Computed values

r2SCAN+rVV10//rev-vdW-DF2 run on surface reaction hfac(ads) + H2O(ads) → Hhfac(ads) + OH(ads) on Ir(111), Hhfac: hexafluoroacetylacetone (enol), hfac: hexafluoroacetylacetonate (remark: not checked against measurements) finished: reaction energy E_rxn, non-interacting separate adsorbates = 0.21 eV
DFT (r2SCAN) run on interstitial F at the asymmetric 52.2° grain boundary (3 -4 0)/(2 -11 10) (Σ75) in bcc Mo, site ranked 1 of 129 from the most stable by a learned potential, 0.67 solute atoms per nm² (remark: not checked against measurements) finished: E_seg relative to the most stable site in bulk Mo (negative if bound) = -3.18 eV
DFT (r2SCAN) run on N on O's site in amorphous InGaZnO4 of low density (5.24 g/cm³), at an O site originally bonded to Ga at 1.81 Å, Ga at 1.86 Å, Zn at 2.00 Å (remark: a learned potential made the glass; not checked against measurements, and a related check on crystals missed; the RPA puts such levels lower in energy; one site in one model; includes a lasting rearrangement of the glass; in a larger cell the conduction band may take its electrons) finished: (+/−) thermodynamic transition level below the conduction band edge = 0.66 eV
hybrid DFT (HSE06) run on La-doped, O-deficient tetragonal ZrO2 (P42/nmc) with La on 6.25% of cation sites and compensating vacancies on 1.56% of O sites, stress-free, one quasi-random Zr30La2O63 cell (remark: the same calculation in r2SCAN+rVV10 missed its lab check; the tetragonal cell is distorted, and is tetragonal only on average) finished: mean strain-clamped static permittivity, electronic plus ionic = 64.2, lowest principal low-frequency permittivity at constant strain, electronic plus ionic = 21.0, intermediate principal static dielectric constant (strain-clamped) = 60.0, largest eigenvalue of the static dielectric tensor at fixed strain = 111.7
RPBE//rev-vdW-DF2 run on the reaction CH3N(CH)CH2* → CH3N(CH)CH* + H* on Al/Rh-terminated RhAl(110) (remark: not checked against measurements) finished: reaction energy E_rxn, non-interacting separate adsorbates = 0.43 eV
r2SCAN+rVV10 run on one Xe atom on free-standing monolayer h-BN with a four-atom hole (one N and its three neighbours) whose 6 rim atoms are replaced by O (remark: r2SCAN+rVV10 missed its lab check on the few such cases measured) finished: saddle-point energy for passage through the sheet, referenced to the gas phase = 3.20 eV, physisorption energy (negative if bound) = -0.187 eV, penetration barrier relative to the physisorption minimum = 3.39 eV
HSE06 on HSE06+D3(BJ) geometries run on Al2O3 (amorphous) on MoS2 (monolayer), O atom (bonded to 1 S at 1.53 Å and 1 Al at 1.87 Å with an angle of 149°; 0.0 Å from the defect's centre; 0.2 Å into the amorphous Al2O3 from the interface) at an O dangling bond (backed by one Al) (charge +1; 0.2 Å into the amorphous Al2O3 from the interface) in a stack (remark: one small model of the interface; atoms move off their sites) finished: ground-state O partial charge from intrinsic atomic orbitals = -0.80 e
r2SCAN+rVV10 run on atomic F adsorbed on hydroxylated monoclinic HfO2(-111), with 2.3 terminal OH and 2.3 bridging OH per nm², coverage 0.76 per nm² finished: shortest F-Hf bond length between adsorbate and surface = 2.03 angstrom, length of the shortest O-H···F H-bond, measured from the surface H atom to the acceptor = 1.65 angstrom
r2SCAN+rVV10 on rescaled rev-vdW-DF2 geometries run on one Al atom filling a single Si vacancy in the top atomic layer of the Si-terminated (110) facet of Mo3Si (remark: the same calculation in rev-vdW-DF2 missed its lab check on pure metals) finished: substitutional formation energy E_form (Al supplied by solid aluminum, Si removed to solid silicon) = 0.65 eV, E_seg (vs. equivalent site 3.2 Å deep, negative when this site is preferred) = 0.39 eV
transition-state theory on r2SCAN+rVV10 run on methylated amorphous SiO2 (a model of SiOCH), with 2.8 Si-CH3 and 1.4 OH per nm², (1,3-cyclohexadiene)(p-cymene)ruthenium adsorbed on a full inhibitor layer of (dimethylamino)trimethylsilane (bound by SiMe3(NMe2) + H* → SiC3H9* + C2H7N; 0.7 per nm²), 1.45 nm² cell (remark: not checked against measurements; one patch of a glass that a learned potential made; the slab may have a lower form; with estimated vibrations) finished: Arrhenius E_des for intact molecular desorption at 250 °C = 0.70 eV, log10(A_des / s⁻¹) for molecular desorption at 250 °C = 18.9, base-10 logarithm of the rate constant for desorption of the intact molecule in s⁻¹ at 150 °C = 10.6, base-10 logarithm of the rate constant for desorption of the intact molecule in s⁻¹ at 250 °C = 12.2
r2SCAN on HSE06 geometries run on corundum (Al2O3), nitrogen substitutional on oxygen neighboring a nitrogen substitutional on oxygen, charge -1, spin 1/2, about C1 symmetry, nucleus: Al with 5 O at 1.86 to 2.01 Å and 1 N at 1.87 Å, 1.87 Å from the atom with the most spin (remark: the isotropic part lacks core polarization) finished: a_iso(²⁷Al) = -18.8 MHz, ²⁷Al anisotropic hyperfine constant b (A∥ = a + 2b) = 1.04 MHz
r2SCAN+rVV10 run on silicon (100)-(2×1) with a single hydrogen on each dimer atom, after adsorbing 3.4 HCl per square nanometre, 1.18 nm² cell (remark: a rebuilt layer, which a real surface needn't reach; from a provisional projection) finished: average ICOHP per intact Si–Si back bond before the surface is modified, for a lifted surface Si that goes on to bind 3 added Cl = -5.06 eV, average ICOHP per intact back bond to Si on the modified surface (raised surface Si coordinated by 3 added Cl) = -5.55 eV
B3LYP-D4/C-PCM run on the first intermediate in the aqueous cleavage of the Si-O bond of Si(OH)F2-OH by HF, 3 further explicit waters, etchant at 1 mol/L, associative path; at this point: adduct finished: length of the Si–O bond to the leaving group = 1.686 angstrom
rev-vdW-DF2//r2SCAN+rVV10 run on acetylacetone (enol) adsorbed on β-Si3N4(0001) with 6.0 OH and 6.0 NH per nm², coverage 0.67 per nm², intact (remark: not checked against measurements; the surface is metastable, as it has a lower form) finished: adsorbate binding energy E_b (more negative = stronger binding) = -0.71 eV
DFT (PBEsol) run on LiNbO3 [R3c], LiNbO3-type structure, in biaxial tension in (10-10), equal strains in the plane, free along its normal (remark: not checked against measurements) finished: first-peak true stress of the perfect crystal in biaxial tension = 10.0 GPa, nominal equibiaxial strain at the stress maximum = 7.2 %
r2SCAN+rVV10 run on a free-standing (101) film of 5 cation layers cut from tetragonal (P42/nmc) ZrO2, indexed on a 3.6 × 3.6 × 5.2 Å cell, with 2 H2O taken up on each face per 45 Å² cell (remark: not checked against measurements) finished: tensile surface stress along the 7.19 Å in-plane lattice vector (compression negative) = 2.85 N/m, in-plane surface stress normal to the 7.19 Å lattice vector (positive = tensile) = 3.38 N/m, shear surface stress abs(f_12) (axis 1 along the 7.19 Å lattice vector) = 0.01 N/m